{"compound": "dissociation of adsorbed Si2Cl6 into adsorbed SiCl2SiCl3 and adsorbed Cl on the Si-terminated (011) surface of PtSi (b < a < c setting) precovered with 5.1 F per nm²", "system": "1.58 nm² cell", "method": "rev-vdW-DF2", "remark": "this method missed its lab check on clean surfaces' barriers; the layer rearranges into a higher form than its reference, and a lower one may exist", "activation barrier relative to the adsorbed reactant [eV]": 2.81, "transition-state energy referenced to the vapor-phase reactant [eV]": 2.40, "coverage-induced shift of the transition-state energy from its clean-surface value, both relative to the gas phase [eV]": 2.49}
{"compound": "amorphous ZrSiO4 with one added Mo atom", "system": "charge +2, mean over cells", "method": "r²SCAN", "remark": "a learned potential made the glass", "atoms-in-molecules charge of Mo at the migration TS [e]": 1.49, "total magnetic moment at the transition state of migration [μ_B]": 3, "d_NN(Mo) at the migration transition state [Å]": 2.01, "strain energy of the amorphous host at the migration saddle point [eV]": 3.12}
{"compound": "hydroxyl-covered monoclinic HfO2(-111) with OH densities of 2.3 nm⁻² (terminal) and 2.3 nm⁻² (bridging)", "system": "F atom (in F3S; bonded to S; F-S 1.59 Å; one of 2 alike) of reacted SF4 (split into F3S (on O) and F (on Hf)), coverage 0.76 per nm²", "method": "r2SCAN on r2SCAN+rVV10 geometries", "remark": "other products may be lower", "F Bader charge (ground state) [e]": -0.69, "QTAIM charge of F in the presence of the core hole, including the hole's charge [e]": 0.01, "Bader electrons gained by the adsorbate upon core-hole creation (overestimates the charge transfer)": 0.25}
{"compound": "indium zinc oxide (amorphous, 5 In per 1 Zn)", "system": "O atom (bonded to 3 In and 1 Zn; 3.19 Å from the defect) at an O vacancy holding one H (charge +1; as H on metal; the missing O was bonded to 3 In; nearest metals In at 2.1 Å, In at 2.3 Å, In at 2.4 Å, Zn at 3.1 Å and In at 3.8 Å)", "method": "r²SCAN", "remark": "such values missed their lab check; a learned potential made the glass; the sign means little, as η is near 1", "¹⁷O NMR quadrupolar coupling parameter C_Q [MHz]": -1.14, "η (EFG)": 0.90}
{"compound": "In-Ga-Zn oxide (amorphous, 1:1:4 metal atomic ratio)", "system": "O atom (bonded to 1 In and 3 Zn; 2.60 Å from the defect) at an O vacancy holding one H (charge -1; as H on metal; the missing O was bonded to 1 In and 3 Zn; nearest metals Zn at 1.7 Å, Zn at 1.9 Å, Zn at 2.0 Å, In at 2.4 Å and Zn at 3.6 Å)", "method": "r²SCAN", "remark": "not checked against measurements; a learned potential made the glass; it may ionize in a larger cell; metals trap two of the electrons, and in HSE06 such forms are almost never as stable as charge +1; includes a lasting rearrangement of the glass; without the cell's charged background, about 0.2 eV higher per unit of positive charge; with the core hole its sign may differ", "initial-state O 1s core-level shift (CLS) from the mean O binding energy in the defect-free film [eV]": 0.34, "initial-state oxygen 1s core-electron binding energy minus that of the same atom without the defect [eV]": 0.29}
{"compound": "diamond cubic silicon", "system": "Te substitutional next to a Pt substitutional, net spin 1 μB at charge +1 and 0 μB at charge 0", "method": "r²SCAN", "remark": "the spin is unsure; such values missed their lab check", "Franck–Condon energy E_FC in final charge state +1, from the ground-state geometry of initial charge state 0 [eV]": 0.15, "Huang–Rhys factor S for relaxation in charge state +1 from the geometry of charge state 0": 11, "effective phonon energy ħΩ in charge state +1, along the +1/0 configuration coordinate [meV]": 14, "Franck–Condon energy E_FC in final charge state 0, from the ground-state geometry of initial charge state +1 [eV]": 0.13, "Huang–Rhys factor S for relaxation in charge state 0 from the geometry of charge state +1": 11, "effective phonon energy ħΩ in charge state 0, along the +1/0 configuration coordinate [meV]": 12}
{"compound": "C2H5(ads) → CH3CH(ads) + H(ads) on the Rh(100) surface", "method": "harmonic transition-state theory on rev-vdW-DF2", "remark": "this method missed its lab check on barriers", "base-10 logarithm of the forward reaction rate constant in s⁻¹ at 200 °C": 11.1, "base-10 logarithm of the forward reaction rate constant in s⁻¹ at 300 °C": 11.5, "base-10 logarithm of the forward reaction rate constant in s⁻¹ at 400 °C": 11.7, "log10(k_rev/s⁻¹) at 300 °C, per site at unit coverages": 7.4}
{"compound": "aqueous conversion of [La(HSO4)(H2O)7]²⁺ (square antiprismatic, singlet, ligand bound by 1 sulfuryl O, protonated at sulfuryl O) to [La(HSO4)(H2O)8]²⁺ (tricapped trigonal prismatic, singlet, ligand bound by 1 sulfuryl O, protonated at sulfuryl O)", "system": "balanced by liquid water; ligand, in any protonation state: sulfate", "method": "LC-ωPBE-D3(BJ)/SMD//B3LYP-D4 with no outer waters", "remark": "not checked against measurements", "standard Gibbs energy change at 25 °C [kJ mol⁻¹]": 7.4}
{"compound": "tungsten disilicide", "space_group": "#139", "system": "freestanding 2.95 nm thick membrane with (110) surface orientation, made, 13 atomic layers, 300 K, current along [1-1-1]", "method": "r²SCAN", "remark": "not checked against measurements", "ballistic electrical conductance per unit transverse length [G₀/nm]": 8.49, "ballistic electrical conductance divided by cross-section area [×10¹⁵ S/m²]": 0.223, "bulk-normalized ballistic conductance per area": 1.46, "conductivity relative to bulk at the same constant relaxation time": 0.814}
{"compound": "reaction TiCpCl3* + Si* → TiCpCl2* + SiCl* on Si-terminated C54-TiSi2(111) precovered with 8.8 Si per nm²", "system": "1.82 nm² cell", "method": "RPBE//rev-vdW-DF2", "remark": "the saddle has no imaginary mode on a rigid slab; the surface itself rearranges; the search may have missed a lower arrangement of the layer; the clean surface's cell may differ in width; the clean surface's value is doubtful", "coverage-induced shift of the transition-state energy from its clean-surface value, both relative to the gas phase [eV]": 0.46}
{"compound": "In-Ga-Zn oxide (amorphous, 1:3:6 metal atomic ratio)", "system": "O atom (bonded to 1 Ga and 2 Zn at 1.82 to 2.03 Å), defect-free, quenched sample 8", "method": "r²SCAN", "remark": "such values missed their lab check; a learned potential made the glass", "¹⁷O NMR quadrupolar coupling parameter C_Q [MHz]": -4.53, "η (EFG)": 0.74}
{"compound": "Ti2AlN", "space_group": "P63/mmc", "system": "MAX-phase structure, in shear on (10-10) along [-12-10], other stresses relaxed", "method": "r²SCAN", "strain energy at 1.4% shear strain [meV/atom]": 1.1, "strain energy at 3.5% shear strain [meV/atom]": 6.6, "strain energy at 7% shear strain [meV/atom]": 26.0, "strain energy at 10.5% shear strain [meV/atom]": 57.1, "strain energy at 14% shear strain [meV/atom]": 98.4, "strain energy at 17.5% shear strain [meV/atom]": 148.8}
{"compound": "the aqueous cleavage of the Si-O bond of Si(OSiH3)(OH)2-OSiH3 (a cluster model of SiO2) by OH⁻", "system": "6 further explicit waters, etchant at 1 mol/L, associative path", "method": "ωB97M-V/SMD//B3LYP-D4", "remark": "this method missed its lab check; the change with temperature is unreliable", "Gibbs free energy barrier at 80 °C (largest rise from the reactants or any preceding minimum) [kJ mol⁻¹]": 67.7, "log10 of the pseudo-first-order Eyring rate constant per bond in s⁻¹ at 80 °C and 1 mol/L etchant": 2.9}
{"compound": "exchange equilibrium [MoO3(C3H2O4)(H2O)]^2- + C3H4O4 <=> [MoO2(C3H2O4)(C3H3O4)(OH)]^2- + H2O in aqueous medium", "system": "ligand, in any protonation state: malonate", "method": "ωB97M-V/SMD//B3LYP-D4 with no outer waters", "remark": "not checked against measurements, and ωB97M-V/SMD's mean absolute error on binding constants is 9.3 log units", "log10 equilibrium constant (25 °C)": 5.1, "standard Gibbs free energy of reaction at 25 °C [kJ mol⁻¹]": -28.9}
{"compound": "reaction Al(Me-amd)I2* → Al(Me-amd)I* + I* on Al/Cu-terminated θ-CuAl2(101)", "system": "Me-amd: N,N'-dimethylacetamidinate", "method": "rev-vdW-DF2", "remark": "this method puts whole depositions too far uphill", "energy of reaction with all species adsorbed separately [eV]": -0.12}
{"compound": "TaC", "space_group": "Fm-3m", "system": "Na migration by the vacancy mechanism, on Ta's site, paired with a vacancy of Ta", "method": "RPBE on r2SCAN geometries", "remark": "the same calculation in r2SCAN missed its lab check", "activation energy of diffusion at a fixed vacancy concentration [eV]": 5.32}
{"compound": "bare Ge(100) with asymmetric dimers in a p(2×2) arrangement", "system": "reaction SiH2(NEt2)2 → SiH2(NEt2)* + NEt2* (dissociative adsorption), 1.28 nm² cell", "method": "r2SCAN+rVV10", "remark": "this method missed its lab check on barriers; crowded by its periodic images", "energy barrier measured from the adsorbed state [eV]": 0.47, "energy of the transition state above the separated reactants [eV]": -0.94, "reverse reaction barrier [eV]": 0.36, "energetic span δE, max(E_j − E_i) with state j after state i [eV]": 0.47}
{"compound": "the second intermediate in the aqueous cleavage of the Si-O bond of Si(OH)F2-OSiH3 (a cluster model of SiO2) by water", "system": "1 further explicit water, in pure water, associative path; at this point: adduct", "method": "B3LYP-D4/C-PCM", "Si-O bond distance (bond to the leaving group) [Å]": 1.728}
{"compound": "H_i in a-In-Ga-Sn-O (In:Ga:Sn = 4:1:1)", "system": "155-atom sample no. 4, Fermi level at the conduction band minimum, against ½H2", "method": "HISS", "remark": "a learned potential made the glass; not checked against measurements; includes a lasting rearrangement of the glass", "minimum E_form over sites (q = -1, hydroxyl next to 2 trapped electrons) [eV]": 0.22}
{"compound": "reaction Ru(dmbd)(CO)3* → Ru(CH3C(CH2)C(CH2)CH2)(CO)3* + H* on Ru(10-15)", "system": "dmbd: 2,3-dimethylbutadiene", "method": "rev-vdW-DF2", "remark": "this method missed its lab check; it probably has a faster way to split", "activation barrier relative to the adsorbed reactant [eV]": 0.42, "transition-state energy referenced to the vapor-phase reactant [eV]": -4.43}
{"compound": "gaseous In(O2CH)", "system": "name: (formato)indium", "method": "G0W0@ωB97X-D3(BJ)//ωB97X-D3(BJ)", "remark": "not checked against measurements", "binding energy of occupied level 8 counted down from the HOMO, degenerate levels counted once [eV]": 24.8, "binding energy of occupied level 9 counted down from the HOMO, degenerate levels counted once [eV]": 30.0, "binding energy of occupied level 10 counted down from the HOMO, degenerate levels counted once [eV]": 33.0}
{"compound": "zinc-blende GaAs", "space_group": "F-43m", "system": "Ta on Ga's site, charge +2", "method": "r²SCAN", "remark": "such values missed their lab check; one k-point can split like atoms by about 0.3 eV", "initial-state E_B(defective) − E_B(pristine) for As 3d, averaged over 4 atoms 2.5 Å from the defect center [eV]": 0.54}
{"compound": "gallium zinc oxide (amorphous, 5 Ga per 1 Zn)", "system": "Ga atom (bonded to 4 O; 3.87 Å from the defect) at an O vacancy (charge +2; the missing O was bonded to 3 Ga; nearest metals Ga at 2.2 Å, Ga at 2.4 Å, Ga at 2.5 Å, Ga at 2.5 Å and Ga at 2.8 Å)", "method": "HSE06 on r2SCAN geometries", "remark": "such values missed their lab check; a learned potential made the glass; includes a lasting rearrangement of the glass", "quadrupole interaction constant C_Q of the ⁷¹Ga nucleus [MHz]": 20.4}
{"compound": "α-PbO2-type TiO2 with 2 Mg for Ti and 4 Sb for Ti in 12 formula units", "system": "lowest arrangement found, stress-free", "method": "LDA", "remark": "the same calculation in r2SCAN+rVV10 missed its lab check; these methods wrongly put other TiO2 phases below rutile; the α-PbO2-type cell's phonons weren't tested", "ΔE vs. rutile [meV per formula unit]": 2.3}